Computed values

GGA-PBEsol predicts that the (11-20) surface of K2AgAuTe2 (P-6m2) (9.4 Å film) has an EA of 2.8 eV.

HSE06 gives the (10-10) surface of La3Ir2PtSn3 (P-62m, no. 189) (6.5-Å-thick slab) a vacuum work function of 2.5 eV.

mBEEF predicts that a neutral vacant Co site (Va(Co)) in La7YCo3 (P3, no. 143) (33-atom supercell, referenced to the pure elements) (remark: doubtful: it includes the strain energy of another functional's geometry) has a defect formation enthalpy ΔHf of 0.0 eV.

r²SCAN gives Ba3SrCu4O6 (P1, no. 1) an atomic volume of 20 Å3/atom.